{"formula": "CaMgB8", "sg": "Pmn2_1, orthorhombic", "xc": "MACE-MPA-0 (machine-learned potential)", "transverse wave speed c_T in a polycrystalline solid [km/s]": 5.951, "θ_D^el [K]": 934.2}
{"formula": "RbAlPH", "sg": "P6_3mc, hexagonal", "case": "Si at the P position, site fraction 1/18", "xc": "LDA", "remark": "doubtful: it includes the strain energy of another functional's geometry", "substitutional energy [eV]": 2.6}